Calculated properties

Rb₂KNaAu₄Se₂S₂ in #44; rSCAN (remark: doubtful: it includes the strain energy of another functional's geometry); enthalpy of mixing ΔH_mix from the Amm2 end members RbKAu₂SeS and RbNaAu₂SeS 3.955 meV/atom